DFT results

crystal, space group, system, theory, remark, result
famatinite Cu3SbS4, "I-42m, #121", uniaxially strained by -1% along [100], rev-vdW-DF2, -, density of electronic states g(E) within roughly 0.2 eV on either side of the Fermi level 0.195 states/eV per atom
ZrAl3-type Pd3In, "I4/mmm, #139", uniaxially strained by -1% along [001], DFT (LDA), -, density of electronic states g(E) within roughly 0.2 eV on either side of the Fermi level 0.398 states/eV per atom
BaAuZnIn, "R3m, #160", -, TM, -, density of electronic states g(E) within roughly 0.2 eV on either side of the Fermi level 0.782 states/eV per atom; average electron speed at the Fermi level 3.849 10⁵ m/s
W4C2SiGe, "P-6m2, #187", same cell size and shape as Ta4C2SiGe, DFT-PBEsol, -, density of electronic states g(E) within roughly 0.2 eV on either side of the Fermi level 0.530 states/eV per atom
Mg2PdAg, "Fm-3m, #225", -, WC, -, density of electronic states g(E) within roughly 0.2 eV on either side of the Fermi level 0.330 states/eV per atom; average electron speed at the Fermi level 10.88 10⁵ m/s
TaPd, "P4/nmm, #129", uniaxially strained by -0.8% along [100], SCAN, -, density of electronic states g(E) within roughly 0.2 eV on either side of the Fermi level 0.495 states/eV per atom; average electron speed at the Fermi level 4.976 10⁵ m/s; elastic strain energy 0.363 meV atom⁻¹; stress along the uniaxial loading direction (positive for tension) -0.739 GPa
LaPdSi, "P-6m2, #187", uniaxially strained by -2.4% along [1-100], LAK, -, density of electronic states g(E) within roughly 0.2 eV on either side of the Fermi level 0.615 states/eV per atom; average electron speed at the Fermi level 4.609 10⁵ m/s; elastic strain energy 3.369 meV atom⁻¹; stress along the uniaxial loading direction (positive for tension) -1.946 GPa
Ca2PdNiZn, "Imm2, #44", under 10 GPa, DFT (r2SCAN), -, density of electronic states g(E) within roughly 0.2 eV on either side of the Fermi level 0.431 states/eV per atom
Zn4Pt2GaSi, "P-6m2, #187", -, vdW-DF-cx, -, density of electronic states g(E) within roughly 0.2 eV on either side of the Fermi level 0.167 states/eV per atom
MoCu3, Pmmm, -, DFT (LDA), doubtful, density of electronic states g(E) within roughly 0.2 eV on either side of the Fermi level 0.629 states/eV per atom
MnAu5, Cmmm, -, DFT (LDA), -, density of electronic states g(E) within roughly 0.2 eV on either side of the Fermi level 0.423 states/eV per atom; DOS spin polarization near E_F -26.08 %; largest single-site spin moment (m_max) 3.909 μ_B
TaC, P-62m, -, DFT-PBEsol, -, density of electronic states g(E) within roughly 0.2 eV on either side of the Fermi level 0.600 states/eV per atom
La2GaTe, "Cmcm, #63", -, DFT (LDA), -, density of electronic states g(E) within roughly 0.2 eV on either side of the Fermi level 0.832 states/eV per atom
Ti2Ir, I4/mcm, on the lattice of Zr2Ir, GAM, -, density of electronic states g(E) within roughly 0.2 eV on either side of the Fermi level 2.111 states/eV per atom
ZrNbGe2Sb2, "P4mm, #99", -2% (001) biaxial strain, r²SCAN+D3(BJ), -, density of electronic states g(E) within roughly 0.2 eV on either side of the Fermi level 0.259 states/eV per atom; elastic strain energy 12.99 meV atom⁻¹; mean in-plane stress (negative in compression) -5.404 GPa
Zr2TiNi, "P4/mmm, #123", -, r²SCAN+rVV10, -, density of electronic states g(E) within roughly 0.2 eV on either side of the Fermi level 1.013 states/eV per atom; average electron speed at the Fermi level 2.811 10⁵ m/s
Mg2In, "I4/mmm, #139", -, DFT (r2SCAN), doubtful, density of electronic states g(E) within roughly 0.2 eV on either side of the Fermi level 0.351 states/eV per atom
RhNiCuIn, F-43m, -, DFT (LDA), -, density of electronic states g(E) within roughly 0.2 eV on either side of the Fermi level 0.319 states/eV per atom; average electron speed at the Fermi level 5.645 10⁵ m/s
BaAg3Ga, "I4mm, #107", -, DFT (r2SCAN), -, density of electronic states g(E) within roughly 0.2 eV on either side of the Fermi level 0.470 states/eV per atom
Ni2AgAl3, "Cmmm, #65", -, DFT-PBEsol, -, density of electronic states g(E) within roughly 0.2 eV on either side of the Fermi level 0.305 states/eV per atom; Voigt–Reuss–Hill shear modulus 56.56 GPa; isotropic Young's modulus in the Voigt–Reuss–Hill (VRH) scheme 150.9 GPa; ν (Hill average) 0.334; longitudinal wave speed c_L in a polycrystal 5.913 km s⁻¹; transverse wave speed c_T in a polycrystalline solid 2.953 km s⁻¹
V2MoRh, P4/mmm, -, DFT (r2SCAN), -, density of electronic states g(E) within roughly 0.2 eV on either side of the Fermi level 1.107 states/eV per atom; average electron speed at the Fermi level 3.066 10⁵ m/s
HfCu2, P6/mmm, +1.5% biaxial strain in the (0001) plane, r²SCAN+SOC, -, density of electronic states g(E) within roughly 0.2 eV on either side of the Fermi level 0.469 states/eV per atom; average electron speed at the Fermi level 4.567 10⁵ m/s; mean in-plane stress (negative in compression) 3.796 GPa
Sc2Hf2BiSb, I4mm, -, r²SCAN+rVV10, -, density of electronic states g(E) within roughly 0.2 eV on either side of the Fermi level 0.863 states/eV per atom
Ru5Ni, "P-6m2, #187", uniaxially strained by +3.6% along [1-100], DFT (r2SCAN), -, density of electronic states g(E) within roughly 0.2 eV on either side of the Fermi level 0.925 states/eV per atom; elastic strain energy 22.21 meV atom⁻¹; stress along the uniaxial loading direction (positive for tension) 14.76 GPa